Relaxed structures from a DFT study of the reaction O-SiCl3* + H2O + pyridine → O-SiCl2(OH)* + pyridine·HCl (co-reactant's ligand exchange; following O-H* + SiCl4 → O-SiCl3* + HCl; the grafted Si is bonded to one O of the surface) on α-cristobalite SiO2(101) with 4.9 single silanols per nm²

They can include metastable forms, forms that only their symmetry keeps from distorting, and reference structures, such as a clean host or a free molecule. Many lattices were held, and may come from another functional. Learned potentials proposed many of the starting structures, and made any amorphous part.

A slab (5 C, 3 Cl, 22 H, 1 N, 65 O and 33 Si atoms), relaxed in r2SCAN+rVV10 with the first 40 atoms held:
129
Lattice="12.8567 0 0 -2.0524 12.6918 0 0 0 25" pbc="T T F"
H 7.08 2.814 6
H 3.353 5.987 6
H -0.375 9.16 6
H 8.755 12.333 6
H 1.73 0.184 6.474
H 10.859 3.357 6.474
H 7.132 6.53 6.474
H 3.405 9.703 6.474
O 5.86 1.102 7.332
O 2.133 4.275 7.332
O 11.262 7.448 7.332
O 7.535 10.621 7.332
Si 6.589 2.542 7.355
Si 2.862 5.715 7.355
Si -0.866 8.888 7.355
Si 8.264 12.061 7.355
Si 2.254 0.294 7.843
O 9.266 0.518 7.774
Si 11.383 3.467 7.843
O 5.539 3.691 7.774
Si 7.656 6.64 7.843
O 1.812 6.864 7.774
Si 3.929 9.813 7.843
O 10.942 10.037 7.774
O 0 2.816 7.898
O 9.129 5.989 7.898
O 5.402 9.162 7.898
O 1.675 12.335 7.898
Si 5.232 0.017 8.345
O 2.383 1.84 8.29
Si 1.505 3.19 8.345
O 11.512 5.013 8.29
Si 10.634 6.363 8.345
O 7.785 8.186 8.29
Si 6.907 9.536 8.345
O 4.058 11.358 8.29
O 7.806 2.577 8.414
O 4.078 5.75 8.414
O 0.351 8.923 8.414
O 9.48 12.096 8.414
Si 1.646 8.065 8.845
Si 10.777 11.238 8.848
Si 9.106 1.719 8.859
O 10.41 2.673 8.867
Si 5.378 4.897 8.857
O 6.685 5.844 8.865
O 2.952 9.019 8.868
O -0.773 12.189 8.868
O 5.25 0.641 9.837
O 1.506 3.832 9.826
O 10.702 6.991 9.821
O 6.976 10.15 9.836
O 1.402 7.481 10.328
O 10.547 10.653 10.335
O 8.918 1.166 10.368
O 5.175 4.377 10.376
O 5.504 8.459 11.199
Si 4.62 0.397 11.301
O 0.115 2.147 11.276
Si 0.867 3.585 11.285
O 9.248 5.323 11.253
Si 10.037 6.741 11.26
Si 6.301 9.866 11.271
O 1.739 11.691 11.27
O 9.015 7.956 11.539
O 5.285 11.084 11.577
O 3.627 1.611 11.675
O -0.158 4.775 11.657
Si 1.942 7.664 11.84
Si 9.398 1.34 11.909
Si 5.681 4.561 11.907
Si 11.048 10.833 11.859
O 3.413 7.026 11.967
O -0.335 10.181 12.023
O 10.879 0.734 12.126
O 7.153 3.934 12.083
O 2.074 9.235 12.224
O 9.49 2.895 12.346
Si 1.197 10.58 12.302
O -1.663 12.391 12.259
O 5.791 0.353 12.411
Si 12.43 1.092 12.385
O 2.059 3.612 12.375
Si 8.696 4.299 12.389
O 5.787 6.11 12.38
O 11.18 6.767 12.397
Si 4.914 7.475 12.353
O 7.424 9.832 12.442
O 8.365 0.517 12.845
Si 3.375 2.773 12.779
Si -0.351 5.923 12.798
O 0.93 6.908 12.839
Si 8.785 9.003 12.753
O 10.021 10.055 12.835
Si 5.067 12.177 12.754
O 4.658 3.751 12.863
O 4.91 8.295 13.747
O 1.363 11.227 13.793
O -0.241 1.716 13.874
O 8.962 4.942 13.863
H 8.837 5.897 13.977
H 0.653 1.97 14.144
O 8.683 8.131 14.112
H 4.793 10.432 14.092
O 2.985 2.147 14.227
O 4.846 11.399 14.159
O -0.521 5.295 14.278
H 11.478 4.892 14.456
H 5.536 8.173 14.497
H 3.591 1.547 14.676
H 7.928 8.229 14.743
H 9.822 12.624 15.278
Si 1.356 10.971 15.367
H 9.038 10.281 15.635
C 8.833 12.428 15.672
H 10.324 1.806 15.799
O 6.623 8.379 15.778
Cl 2.38 9.305 15.865
C 8.398 11.129 15.868
C 10.016 0.779 15.968
Cl -0.556 10.82 16.024
H 6.767 9.356 16.121
N 7.175 10.837 16.331
Cl 2.229 12.572 16.279
C 8.755 0.481 16.466
H 6.593 7.794 16.54
C 6.346 11.842 16.626
H 8.043 1.263 16.705
H 5.357 11.563 16.973

A slab (5 C, 3 Cl, 22 H, 1 N, 65 O and 33 Si atoms), relaxed in r2SCAN+rVV10 with the first 40 atoms held:
129
Lattice="12.8567 0 0 -2.0524 12.6918 0 0 0 25" pbc="T T F"
H 7.08 2.814 6
H 3.353 5.987 6
H -0.375 9.16 6
H 8.755 12.333 6
H 1.73 0.184 6.474
H 10.859 3.357 6.474
H 7.132 6.53 6.474
H 3.405 9.703 6.474
O 5.86 1.102 7.332
O 2.133 4.275 7.332
O 11.262 7.448 7.332
O 7.535 10.621 7.332
Si 6.589 2.542 7.355
Si 2.862 5.715 7.355
Si -0.866 8.888 7.355
Si 8.264 12.061 7.355
Si 2.254 0.294 7.843
O 9.266 0.518 7.774
Si 11.383 3.467 7.843
O 5.539 3.691 7.774
Si 7.656 6.64 7.843
O 1.812 6.864 7.774
Si 3.929 9.813 7.843
O 10.942 10.037 7.774
O 0 2.816 7.898
O 9.129 5.989 7.898
O 5.402 9.162 7.898
O 1.675 12.335 7.898
Si 5.232 0.017 8.345
O 2.383 1.84 8.29
Si 1.505 3.19 8.345
O 11.512 5.013 8.29
Si 10.634 6.363 8.345
O 7.785 8.186 8.29
Si 6.907 9.536 8.345
O 4.058 11.358 8.29
O 7.806 2.577 8.414
O 4.078 5.75 8.414
O 0.351 8.923 8.414
O 9.48 12.096 8.414
Si 9.101 1.718 8.847
Si 10.776 11.237 8.848
O 10.411 2.666 8.869
Si 5.385 4.895 8.853
O 6.682 5.855 8.865
Si 1.652 8.065 8.855
O 2.953 9.024 8.867
O -0.773 12.19 8.87
O 5.247 0.648 9.837
O 1.489 3.787 9.847
O 10.679 7.032 9.808
O 6.965 10.189 9.816
O 8.842 1.14 10.329
O 10.548 10.642 10.332
O 5.246 4.327 10.361
O 1.48 7.483 10.355
O 9.376 5.264 11.222
O 5.509 8.498 11.185
Si 6.297 9.912 11.249
Si 4.642 0.423 11.315
Si 10.061 6.732 11.26
O 1.755 11.722 11.299
Si 0.926 3.596 11.35
O 0.19 2.162 11.481
O 8.964 7.87 11.613
O 5.269 11.103 11.592
O 3.66 1.639 11.712
O -0.09 4.8 11.7
Si 9.431 1.283 11.828
O 10.897 0.614 11.874
Si 5.789 4.554 11.875
Si 1.982 7.692 11.882
Si 11.067 10.81 11.853
O -0.31 10.17 11.994
O 7.265 3.954 12.111
O 3.461 7.087 12.112
O 2.102 9.271 12.238
O 9.599 2.832 12.261
O 5.874 6.122 12.253
Si 5.004 7.477 12.343
Si 1.205 10.602 12.315
O -1.656 12.355 12.287
O 5.827 0.396 12.414
Si 12.374 1.024 12.416
O 2.175 3.701 12.375
Si 8.83 4.247 12.368
O 11.228 6.833 12.365
O 7.455 9.899 12.381
Si 8.763 9.017 12.736
O 8.42 0.511 12.831
Si 3.464 2.83 12.795
Si -0.34 5.957 12.821
O 10.051 9.995 12.82
Si 5.091 12.209 12.766
O 4.774 3.774 12.855
O 0.953 6.94 12.869
O 9.087 4.926 13.828
O 5.218 8.198 13.796
O 1.33 11.242 13.811
O 12.308 1.53 13.942
H 10.018 4.96 14.117
H 6.127 8.176 14.129
O 8.422 8.326 14.177
H 4.898 10.508 14.197
O 4.871 11.474 14.192
O 3.123 2.279 14.284
O -0.751 5.35 14.251
H 8.794 7.448 14.329
H 11.632 1.037 14.558
H 3.698 1.637 14.714
H -0.143 4.687 14.706
H 0.258 2.715 14.883
H 9.4 11.157 15.06
H 1.605 3.36 15.201
N 10.565 0.291 15.417
O 0.658 3.479 15.355
Si 1.383 10.96 15.382
C 8.564 11.654 15.546
H 9.545 2.031 15.84
Cl 2.479 9.314 15.798
C 9.553 0.954 15.985
Cl -0.496 10.728 16.099
H 7.696 9.854 16.319
C 7.612 10.933 16.253
Cl 2.237 12.569 16.296
C 8.56 0.315 16.712
C 6.565 11.625 16.846
H 7.751 0.889 17.148
H 5.793 11.095 17.395

A slab (2 Cl, 16 H, 65 O and 33 Si atoms), relaxed in r2SCAN+rVV10 with the first 40 atoms held:
116
Lattice="12.8567 0 0 -2.0524 12.6918 0 0 0 25" pbc="T T F"
H 7.08 2.814 6
H 3.353 5.987 6
H -0.375 9.16 6
H 8.755 12.333 6
H 1.73 0.184 6.474
H 10.859 3.357 6.474
H 7.132 6.53 6.474
H 3.405 9.703 6.474
O 5.86 1.102 7.332
O 2.133 4.275 7.332
O 11.262 7.448 7.332
O 7.535 10.621 7.332
Si 6.589 2.542 7.355
Si 2.862 5.715 7.355
Si -0.866 8.888 7.355
Si 8.264 12.061 7.355
Si 2.254 0.294 7.843
O 9.266 0.518 7.774
Si 11.383 3.467 7.843
O 5.539 3.691 7.774
Si 7.656 6.64 7.843
O 1.812 6.864 7.774
Si 3.929 9.813 7.843
O 10.942 10.037 7.774
O 0 2.816 7.898
O 9.129 5.989 7.898
O 5.402 9.162 7.898
O 1.675 12.335 7.898
Si 5.232 0.017 8.345
O 2.383 1.84 8.29
Si 1.505 3.19 8.345
O 11.512 5.013 8.29
Si 10.634 6.363 8.345
O 7.785 8.186 8.29
Si 6.907 9.536 8.345
O 4.058 11.358 8.29
O 7.806 2.577 8.414
O 4.078 5.75 8.414
O 0.351 8.923 8.414
O 9.48 12.096 8.414
Si 9.11 1.722 8.848
Si 1.647 8.064 8.845
O 10.409 2.679 8.862
Si 5.379 4.893 8.854
O 6.679 5.851 8.865
O 2.953 9.017 8.872
Si 10.775 11.238 8.851
O -0.771 12.186 8.868
O 1.545 3.836 9.821
O 10.686 7.021 9.813
O 6.899 10.159 9.838
O 5.259 0.614 9.85
O 8.951 1.146 10.344
O 1.413 7.46 10.325
O 10.532 10.665 10.341
O 5.201 4.324 10.358
O 0.19 2.081 11.218
O 9.221 5.338 11.181
Si 10.015 6.747 11.248
Si 4.648 0.371 11.325
Si 0.905 3.533 11.266
O 5.49 8.524 11.334
Si 6.289 9.94 11.316
O 1.795 11.648 11.321
O -0.164 4.689 11.624
O 8.996 7.942 11.598
O 3.624 1.575 11.67
O 5.296 11.149 11.703
Si 1.926 7.607 11.846
Si 9.468 1.384 11.861
Si 5.707 4.517 11.887
Si 11.07 10.814 11.859
O 3.407 6.991 12.007
O -0.314 10.152 11.956
O 10.932 0.748 12.095
O 7.185 3.912 12.105
O 9.604 2.955 12.219
Si 8.731 4.305 12.337
O 5.811 6.083 12.29
O 2.059 9.166 12.269
Si 1.201 10.536 12.325
O -1.621 12.363 12.288
Si 12.485 1.072 12.366
O 2.075 3.586 12.381
O 11.178 6.73 12.373
Si 4.916 7.422 12.368
O 7.484 9.935 12.402
O 5.799 0.383 12.456
Si -0.384 5.838 12.747
O 8.408 0.66 12.82
Si 3.394 2.737 12.777
O 4.676 3.721 12.844
O 0.913 6.806 12.815
Si 8.78 9.044 12.768
O 10.068 10.024 12.848
Si 5.13 12.304 12.846
O -0.151 1.781 13.817
O 8.947 5.015 13.79
O 1.327 11.108 13.845
O 4.906 8.039 13.888
H 0.743 1.72 14.185
O 3.015 2.103 14.227
H 9.843 4.953 14.154
O -0.751 5.149 14.176
O 8.453 8.305 14.175
H -0.388 4.272 14.35
H 8.73 7.385 14.267
H 5.766 8.233 14.286
O 5.111 11.741 14.344
H 3.62 1.486 14.65
H 3.614 9.097 14.727
H 4.459 11.091 14.659
O 3.3 9.888 15.208
Si 1.767 10.407 15.237
Cl 0.491 8.894 15.664
Cl 1.687 11.857 16.645

A slab (2 Cl, 16 H, 65 O and 33 Si atoms), relaxed in r2SCAN+rVV10 with the first 40 atoms held:
116
Lattice="12.8567 0 0 -2.0524 12.6918 0 0 0 25" pbc="T T F"
H 7.08 2.814 6
H 3.353 5.987 6
H -0.375 9.16 6
H 8.755 12.333 6
H 1.73 0.184 6.474
H 10.859 3.357 6.474
H 7.132 6.53 6.474
H 3.405 9.703 6.474
O 5.86 1.102 7.332
O 2.133 4.275 7.332
O 11.262 7.448 7.332
O 7.535 10.621 7.332
Si 6.589 2.542 7.355
Si 2.862 5.715 7.355
Si -0.866 8.888 7.355
Si 8.264 12.061 7.355
Si 2.254 0.294 7.843
O 9.266 0.518 7.774
Si 11.383 3.467 7.843
O 5.539 3.691 7.774
Si 7.656 6.64 7.843
O 1.812 6.864 7.774
Si 3.929 9.813 7.843
O 10.942 10.037 7.774
O 0 2.816 7.898
O 9.129 5.989 7.898
O 5.402 9.162 7.898
O 1.675 12.335 7.898
Si 5.232 0.017 8.345
O 2.383 1.84 8.29
Si 1.505 3.19 8.345
O 11.512 5.013 8.29
Si 10.634 6.363 8.345
O 7.785 8.186 8.29
Si 6.907 9.536 8.345
O 4.058 11.358 8.29
O 7.806 2.577 8.414
O 4.078 5.75 8.414
O 0.351 8.923 8.414
O 9.48 12.096 8.414
Si 1.648 8.063 8.849
Si 9.109 1.721 8.851
O 10.409 2.677 8.864
Si 5.379 4.894 8.856
O 6.681 5.85 8.865
O 2.953 9.019 8.869
Si 10.777 11.238 8.851
O -0.772 12.189 8.868
O 5.247 0.634 9.841
O 1.537 3.836 9.821
O 10.671 7.02 9.815
O 6.922 10.165 9.83
O 1.428 7.466 10.334
O 10.547 10.664 10.342
O 8.936 1.152 10.352
O 5.199 4.333 10.362
O 0.134 2.127 11.232
O 9.207 5.347 11.201
Si 4.612 0.407 11.306
Si 0.879 3.566 11.265
Si 9.995 6.761 11.251
O 5.471 8.526 11.282
Si 6.273 9.934 11.286
O 1.755 11.689 11.304
O -0.166 4.749 11.605
O 8.974 7.96 11.592
O 5.275 11.159 11.62
O 3.604 1.62 11.655
Si 9.435 1.384 11.877
Si 5.687 4.547 11.895
Si 1.923 7.649 11.862
Si 11.057 10.839 11.868
O -0.329 10.188 12.02
O 10.9 0.759 12.125
O 7.16 3.936 12.134
O 3.397 7.03 12.06
O 9.556 2.951 12.247
O 2.055 9.217 12.238
O 5.795 6.111 12.288
Si 1.199 10.578 12.335
O -1.646 12.396 12.272
O 5.781 0.417 12.426
Si 12.455 1.1 12.375
O 2.042 3.61 12.388
Si 8.708 4.32 12.359
O 11.154 6.762 12.379
Si 4.916 7.463 12.378
O 7.443 9.943 12.401
Si -0.396 5.883 12.743
O 8.373 0.631 12.831
Si 3.367 2.769 12.777
O 4.645 3.756 12.849
O 0.885 6.869 12.827
Si 8.753 9.065 12.76
O 10.03 10.059 12.841
Si 5.084 12.283 12.766
O -0.171 1.792 13.832
O 8.941 5.026 13.811
O 1.374 11.187 13.831
O 4.973 8.135 13.863
H 0.729 1.739 14.187
O 2.991 2.119 14.219
H 9.847 4.984 14.153
O -0.767 5.172 14.16
H 5.847 8.347 14.218
O 8.43 8.334 14.172
O 4.935 11.482 14.168
H -0.375 4.31 14.344
H 8.7 7.413 14.272
H 3.6 1.51 14.655
H 3.6 9.4 14.788
H 4.759 11.981 14.972
Si 1.826 10.748 15.316
O 2.861 9.534 15.403
Cl 2.587 12.479 16.161
Cl 0.203 10.237 16.401

A slab (2 Cl, 16 H, 65 O and 33 Si atoms), relaxed in r2SCAN+rVV10 with the first 40 atoms held:
116
Lattice="12.8567 0 0 -2.0524 12.6918 0 0 0 25" pbc="T T F"
H 7.08 2.814 6
H 3.353 5.987 6
H -0.375 9.16 6
H 8.755 12.333 6
H 1.73 0.184 6.474
H 10.859 3.357 6.474
H 7.132 6.53 6.474
H 3.405 9.703 6.474
O 5.86 1.102 7.332
O 2.133 4.275 7.332
O 11.262 7.448 7.332
O 7.535 10.621 7.332
Si 6.589 2.542 7.355
Si 2.862 5.715 7.355
Si -0.866 8.888 7.355
Si 8.264 12.061 7.355
Si 2.254 0.294 7.843
O 9.266 0.518 7.774
Si 11.383 3.467 7.843
O 5.539 3.691 7.774
Si 7.656 6.64 7.843
O 1.812 6.864 7.774
Si 3.929 9.813 7.843
O 10.942 10.037 7.774
O 0 2.816 7.898
O 9.129 5.989 7.898
O 5.402 9.162 7.898
O 1.675 12.335 7.898
Si 5.232 0.017 8.345
O 2.383 1.84 8.29
Si 1.505 3.19 8.345
O 11.512 5.013 8.29
Si 10.634 6.363 8.345
O 7.785 8.186 8.29
Si 6.907 9.536 8.345
O 4.058 11.358 8.29
O 7.806 2.577 8.414
O 4.078 5.75 8.414
O 0.351 8.923 8.414
O 9.48 12.096 8.414
Si 10.773 11.238 8.847
Si 9.108 1.72 8.851
O 10.409 2.676 8.866
Si 5.38 4.893 8.853
O 6.681 5.85 8.865
Si 1.652 8.065 8.855
O 2.953 9.023 8.868
O -0.772 12.184 8.871
O 5.244 0.635 9.839
O 1.539 3.817 9.832
O 10.676 7.013 9.819
O 6.925 10.186 9.823
O 8.933 1.14 10.349
O 10.5 10.658 10.328
O 5.203 4.321 10.354
O 1.47 7.487 10.354
O 9.254 5.303 11.205
O 5.506 8.491 11.225
Si 4.617 0.401 11.306
O 0.157 2.105 11.262
Si 0.903 3.543 11.286
Si 10.018 6.73 11.258
Si 6.288 9.908 11.273
O 1.781 11.672 11.311
O -0.141 4.73 11.629
O 8.978 7.912 11.61
O 3.611 1.605 11.672
O 5.262 11.094 11.664
Si 11.055 10.804 11.838
Si 9.452 1.343 11.871
Si 5.709 4.525 11.882
Si 1.956 7.669 11.89
O -0.332 10.14 11.901
O 10.92 0.715 12.094
O 7.183 3.908 12.105
O 3.438 7.077 12.117
O 9.568 2.904 12.262
O 5.826 6.089 12.27
O 2.051 9.233 12.298
Si 1.16 10.574 12.322
O -1.629 12.352 12.267
O 5.807 0.42 12.404
Si 12.47 1.056 12.382
O 2.066 3.59 12.409
Si 8.73 4.28 12.356
O 11.183 6.748 12.381
Si 4.982 7.461 12.371
O 7.463 9.925 12.384
O 8.405 0.564 12.826
Si 3.395 2.754 12.805
O 4.674 3.745 12.843
Si -0.363 5.876 12.754
O 0.919 6.859 12.832
Si 8.763 9.039 12.754
O 10.054 10.013 12.833
Si 5.084 12.265 12.765
O 8.947 4.983 13.811
O 5.186 8.169 13.825
O 1.148 11.213 13.801
O -0.186 1.71 13.858
H 9.847 4.925 14.167
O -0.737 5.194 14.185
H 6.085 8.13 14.184
O 8.396 8.331 14.173
H 0.684 1.595 14.265
O 3.075 2.118 14.256
H 8.761 7.454 14.34
O 4.829 11.638 14.254
H -0.279 4.383 14.432
H 4.926 10.684 14.372
H 3.735 1.561 14.705
H 3.456 12.5 15.162
Si 1.517 11.492 15.335
O 4.607 0.042 15.467
Cl 2.314 9.805 16.134
Cl -0.169 12.027 16.312

A slab (2 Cl, 16 H, 65 O and 33 Si atoms), relaxed in r2SCAN+rVV10 with the first 40 atoms held:
116
Lattice="12.8567 0 0 -2.0524 12.6918 0 0 0 25" pbc="T T F"
H 7.08 2.814 6
H 3.353 5.987 6
H -0.375 9.16 6
H 8.755 12.333 6
H 1.73 0.184 6.474
H 10.859 3.357 6.474
H 7.132 6.53 6.474
H 3.405 9.703 6.474
O 5.86 1.102 7.332
O 2.133 4.275 7.332
O 11.262 7.448 7.332
O 7.535 10.621 7.332
Si 6.589 2.542 7.355
Si 2.862 5.715 7.355
Si -0.866 8.888 7.355
Si 8.264 12.061 7.355
Si 2.254 0.294 7.843
O 9.266 0.518 7.774
Si 11.383 3.467 7.843
O 5.539 3.691 7.774
Si 7.656 6.64 7.843
O 1.812 6.864 7.774
Si 3.929 9.813 7.843
O 10.942 10.037 7.774
O 0 2.816 7.898
O 9.129 5.989 7.898
O 5.402 9.162 7.898
O 1.675 12.335 7.898
Si 5.232 0.017 8.345
O 2.383 1.84 8.29
Si 1.505 3.19 8.345
O 11.512 5.013 8.29
Si 10.634 6.363 8.345
O 7.785 8.186 8.29
Si 6.907 9.536 8.345
O 4.058 11.358 8.29
O 7.806 2.577 8.414
O 4.078 5.75 8.414
O 0.351 8.923 8.414
O 9.48 12.096 8.414
Si 1.647 8.064 8.849
Si 10.778 11.239 8.846
Si 9.109 1.72 8.851
O 10.409 2.678 8.866
Si 5.377 4.893 8.857
O 6.681 5.848 8.866
O 2.953 9.017 8.87
O -0.771 12.189 8.868
O 5.258 0.639 9.841
O 1.545 3.845 9.814
O 10.652 7.008 9.824
O 6.942 10.145 9.839
O 8.947 1.135 10.348
O 1.407 7.484 10.337
O 10.548 10.665 10.335
O 5.184 4.327 10.359
O 0.155 2.113 11.205
O 9.232 5.33 11.249
O 1.817 11.617 11.242
Si 4.636 0.356 11.303
Si 0.898 3.552 11.256
Si 10.012 6.749 11.281
O 5.496 8.488 11.29
Si 6.307 9.891 11.298
O -0.155 4.719 11.616
O 5.296 11.109 11.632
O 3.605 1.533 11.699
O 8.996 7.947 11.651
Si 11.091 10.841 11.847
Si 9.464 1.354 11.868
Si 5.688 4.5 11.891
Si 1.939 7.62 11.857
O 3.416 6.992 11.98
O -0.302 10.164 11.971
O 10.935 0.734 12.11
O 7.165 3.881 12.082
O 9.566 2.917 12.246
O 5.793 6.056 12.321
O 2.074 9.179 12.294
Si 1.225 10.548 12.297
O -1.59 12.397 12.251
O 5.8 0.344 12.428
Si 12.489 1.089 12.355
O 2.072 3.581 12.363
Si 8.701 4.278 12.369
O 11.196 6.748 12.382
Si 4.927 7.416 12.371
O 7.466 9.904 12.424
O 8.424 0.568 12.828
Si 3.371 2.717 12.788
O 4.665 3.684 12.843
Si -0.37 5.854 12.755
O 0.924 6.827 12.833
Si 8.812 9.078 12.804
O 10.068 10.094 12.839
Si 5.114 12.245 12.772
O -0.139 1.784 13.812
O 8.84 4.927 13.85
O 1.366 11.247 13.755
O 5.073 8.012 13.874
H 0.777 1.781 14.136
H 4.709 8.885 14.064
O 2.948 2.118 14.235
O -0.717 5.145 14.177
H 9.736 5.072 14.183
O 4.928 11.542 14.231
H -0.41 4.238 14.299
O 8.707 8.441 14.285
H 8.059 7.743 14.424
H 3.467 1.441 14.697
H 5.707 11.523 14.794
Si 1.277 11.202 15.345
O 1.808 12.667 15.825
Cl -0.641 10.906 15.929
Cl 2.426 9.72 16.117
H 3.922 0.155 16.766
